DFT results

Q: What does DFT-PBE give for orthorhombic rubidium hydroxide (RbOH) (space group #36)?
A: The calculated density is 3.39 g/cc, the energy relative to competing phases is -171 meV atom⁻¹ and the cohesive energy (E_coh) is 3.34 eV atom⁻¹.
Experimentally, RbOH (P21/m) has a density of 3.203 g/cm³ (284 K).

Task: estimate the r2SCAN+rVV10 result for monoclinic CmBO3 (space group #14).
Answer: largest site-resolved magnetic moment 6.34 Bohr magnetons, magnetization 0.00 T and E(lowest non-FM order) − E(FM) -13.4 meV per magnetic atom

Task: estimate the DFT-PBE result for hexagonal Co2Y (space group #194).
Answer: largest site-resolved magnetic moment 1.26 Bohr magnetons, magnetization 0.50 T, magnitude of the spin polarisation P at the Fermi energy 59 % and E(lowest non-FM order) − E(FM) 16 meV per magnetic atom
In experiments on Co2Y (amorphous), the saturation moment per atom is 1.07 μB (approximate, moment per Co atom).

Q: What does DFT-r2SCAN give for orthorhombic lutetium sesquisulfide (Lu2S3) (space group #62)?
A: The enthalpy of formation is -2.3 eV atom⁻¹.

Task: estimate the DFT-r2SCAN result for LiCoBO3 (space group P-1).
Answer: volume 10 Å³ per atom

Q: What does DFT-r2SCAN give for hexagonal MnZrP (space group #189)?
A: The enthalpy of formation is -1.1 eV atom⁻¹.

Task: estimate the DFT-r2SCAN result for LiCdInF6 (space group P-31c).
Answer: enthalpy of formation -2.7 eV atom⁻¹

Task: estimate the DFT-r2SCAN result for tetragonal Be9Co2Si (space group #115).
Answer: computed electronic band gap 0.1 eV

Task: estimate the DFT-r2SCAN result for Re2P (space group Pnma).
Answer: shear modulus μ 197 GPa and modulus of elasticity 489 GPa

Task: estimate the r2SCAN+U result for pyrochlore manganese pyroantimonate.
Answer: largest site-resolved magnetic moment 4.31 Bohr magnetons, magnetization 0.00 T and E(lowest non-FM order) − E(FM) -5 meV per magnetic atom

Q: What does DFT-HSE06 give for tetragonal K2TeBr2F4 (space group #139)?
A: The computed electronic band gap is 2.9 eV.

Q: What does DFT-r2SCAN give for Mn6PtAu2 (space group I4/mmm)?
A: The computed electronic band gap is 0.0 eV.

Q: What does DFT-r2SCAN give for cubic YEuB2O6 (space group #225)?
A: The magnetization M is 0.6 μB/atom.

Task: estimate the DFT-r2SCAN result for hexagonal mercury difluoride (HgF2) (space group #187).
Answer: magnetization M 0.0 μB/atom

Q: What does DFT-r2SCAN give for orthorhombic PtNaAs (space group #63)?
A: The calculated density is 8.34 g/cc, the cohesive energy (E_coh) is 3.78 eV atom⁻¹ and the total density of states (TDOS) at E_F is 0.25 per eV per atom.

Q: What does DFT-PBE give for double perovskite strontium aluminum tantalate (space group #225)?
A: The calculated density is 6.57 g/cc, the energy relative to competing phases is -26 meV atom⁻¹ and the cohesive energy (E_coh) is 6.41 eV atom⁻¹.

Q: What does DFT-r2SCAN give for tetragonal Ni4TaSi2 (space group #136)?
A: The enthalpy of formation is -0.5 eV atom⁻¹.

Task: estimate the r2SCAN+rVV10 result for trigonal CuBiP2Se6 (space group #163) (remark: the crystal is unstable).
Answer: decomposition energy for Se(s) loss -0.25 eV per Se atom

Q: What does DFT-r2SCAN give for tetragonal Au3LaSi (space group #107)?
A: The magnetization M is 0.0 μB/atom.

Q: What does r2SCAN0 give for monoclinic AcK3Br6 (space group #12)?
A: The computed smallest direct band-gap energy E_g,dir is 6.50 eV, the calculated density is 3.31 g/cc and the energy relative to competing phases is 61 meV atom⁻¹.

Task: estimate the DFT-PBE result for orthorhombic ZrSi2N4 (space group #74).
Answer: enthalpy of formation -0.8 eV atom⁻¹

Q: What does DFT-r2SCAN give for orthorhombic AlYF6 (space group #74)?
A: The calculated density is 2.49 g/cc, the energy relative to competing phases is 76 meV atom⁻¹ and the cohesive energy (E_coh) is 5.72 eV atom⁻¹.

Q: What does r2SCAN+rVV10 give for orthorhombic Ta2KSe6 (space group #71)?
A: The computed electronic band gap is 0.0 eV.

Task: estimate the r2SCAN+U result for orthorhombic MnZnO2 (space group #31).
Answer: magnetization M 0.0 μB/atom